When a single iridium adatom at a close-packed step of Ta(110) is calculated with transition-state theory on r²SCAN+rVV10 with PBEsol's prefactor (remark: this method missed its lab check on barriers; the program warned about an electronic state; the slab's magnetism may be an artefact; the prefactor is assumed, and may be tenfold off), the rate per path of descending the step by exchange (25 °C) is 0.21 s⁻¹, the rate per path of descending the step by exchange (100 °C) is 78 s⁻¹, the rate per path of descending the step by exchange (250 °C) is 65000 s⁻¹ and the rate per path of descending the step by exchange (400 °C) is 2.7e+06 s⁻¹.
When a lone rhodium adatom at a B step on Rh(111) whose edge has germanium in every second site is calculated with transition-state theory on RPBE with PBEsol's prefactor (remark: the same calculation in r2SCAN+rVV10 missed its lab check on barriers; the adatom is metastable, as it's lower once it enters or rearranges the surface; the added element's arrangement is assumed; the prefactor is assumed, and may be tenfold off), the rate per path of descending the step by exchange (25 °C) is 8e+10 s⁻¹.
We ran transition-state theory on RPBE with PBEsol's prefactor on a lone iridium adatom at a B step on Ir(111) whose edge has nickel in every second site (remark: the same calculation in r2SCAN+rVV10 missed its lab check on barriers; the adatom is metastable, as it's lower once it enters or rearranges the surface; the added element's arrangement is assumed; the prefactor is assumed, and may be tenfold off) and found that its rate per path of descending the step by exchange (25 °C) is 69000 s⁻¹, its rate per path of descending the step by exchange (100 °C) is 2.3e+06 s⁻¹, its rate per path of descending the step by exchange (250 °C) is 1.3e+08 s⁻¹ and its rate per path of descending the step by exchange (400 °C) is 1.2e+09 s⁻¹.
We ran transition-state theory on PBEsol on the isolated Al adatom on Pt(111) at an A step (square microfacet) (remark: the same calculation in r2SCAN+rVV10 missed its lab check on barriers; the prefactor is assumed, and may be tenfold off) and found that its rate per path of descending the step by exchange (25 °C) is 4.9e+07 s⁻¹, its rate per path of descending the step by exchange (100 °C) is 4.9e+08 s⁻¹, its rate per path of descending the step by exchange (250 °C) is 6.7e+09 s⁻¹ and its rate per path of descending the step by exchange (400 °C) is 2.9e+10 s⁻¹.
We ran transition-state theory on PBEsol with r²SCAN+rVV10's prefactor on one Ir adatom at the triangular-microfaceted B step of the Cu(111) surface (remark: the same calculation in r2SCAN+rVV10 missed its lab check on barriers; the adatom is metastable, as it's lower once it enters or rearranges the surface; the prefactor is assumed, and may be tenfold off; only a scale, as the barrier is under 3 kT) and found that its rate per path of descending the step by exchange (25 °C) is 1.3e+11 s⁻¹, its rate per path of descending the step by exchange (100 °C) is 2.3e+11 s⁻¹, its rate per path of descending the step by exchange (250 °C) is 4.2e+11 s⁻¹ and its rate per path of descending the step by exchange (400 °C) is 5.9e+11 s⁻¹.
When an isolated Ru adatom at the B-type step of Ru(0001), triangular microfacet, with every third step-edge site occupied by Mn is calculated with transition-state theory on RPBE with PBEsol's prefactor (remark: the same calculation in r2SCAN+rVV10 missed its lab check on barriers; functionals disagree on its spin; the added element's arrangement is assumed; the prefactor is assumed, and may be tenfold off), the rate per path of descending the step by exchange (25 °C) is 1.3e+08 s⁻¹, the rate per path of descending the step by exchange (100 °C) is 1e+09 s⁻¹, the rate per path of descending the step by exchange (250 °C) is 1.1e+10 s⁻¹ and the rate per path of descending the step by exchange (400 °C) is 3.9e+10 s⁻¹.
We ran transition-state theory on RPBE on a single Cu adatom at a B step (with a triangular microfacet) of fcc Co(111) (remark: the same calculation in r2SCAN+rVV10 missed its lab check on barriers; the prefactor is assumed, and may be tenfold off) and found that its rate per path of descending the step by exchange (25 °C) is 590000 s⁻¹, its rate per path of descending the step by exchange (100 °C) is 1.2e+07 s⁻¹, its rate per path of descending the step by exchange (250 °C) is 3.5e+08 s⁻¹ and its rate per path of descending the step by exchange (400 °C) is 2.3e+09 s⁻¹.
When Mo/Mo(110), single adatom at a close-packed step with alternating Mo and Co edge atoms is calculated with transition-state theory on r²SCAN+rVV10 with PBEsol's prefactor (remark: this method missed its lab check on barriers; the added element's arrangement is assumed; the prefactor is assumed, and may be tenfold off), the rate per path of descending the step by exchange (25 °C) is 3.1e+06 s⁻¹, the rate per path of descending the step by exchange (100 °C) is 4.6e+07 s⁻¹, the rate per path of descending the step by exchange (250 °C) is 9.9e+08 s⁻¹ and the rate per path of descending the step by exchange (400 °C) is 5.5e+09 s⁻¹.
We ran transition-state theory on PBEsol with r²SCAN+rVV10's prefactor on a single Al adatom at an A-type step on Al(111) with Ge in every other edge site (remark: the same calculation in r2SCAN+rVV10 missed its lab check on barriers; the adatom is metastable, as it's lower once it enters or rearranges the surface; the added element's arrangement is assumed; the prefactor is assumed, and may be tenfold off; only a scale, as the barrier is under 3 kT) and found that its rate per path of descending the step by exchange (250 °C) is 1.5e+11 s⁻¹ and its rate per path of descending the step by exchange (400 °C) is 2.9e+11 s⁻¹.
When one Cu adatom at the triangular-microfaceted B step of the Au(111) surface is calculated with transition-state theory on r²SCAN+rVV10 (remark: this method missed its lab check on barriers; the prefactor is assumed, and may be tenfold off), the rate per path of descending the step by exchange (25 °C) is 1.8e+09 s⁻¹, the rate per path of descending the step by exchange (100 °C) is 7.7e+09 s⁻¹, the rate per path of descending the step by exchange (250 °C) is 4.1e+10 s⁻¹ and the rate per path of descending the step by exchange (400 °C) is 1e+11 s⁻¹.
We ran transition-state theory on r²SCAN+rVV10 on an Ag self-adatom at a close-packed step on Ag(100) (remark: this method missed its lab check on barriers; the prefactor is assumed, and may be tenfold off) and found that its rate per path of descending the step by exchange (25 °C) is 6000 s⁻¹, its rate per path of descending the step by exchange (100 °C) is 320000 s⁻¹, its rate per path of descending the step by exchange (250 °C) is 3e+07 s⁻¹ and its rate per path of descending the step by exchange (400 °C) is 3.7e+08 s⁻¹.